DFT results

## MgPt<sub>2</sub>In (P4/mmm)
N12-SX results
calculated band gap E<sub>g</sub>: 0.0 eV